Computed values

[DFT-PBEsol] Ag3Cu2In [P-6m2]: ρ0λ along c = 11.94 10⁻¹⁶ Ω m²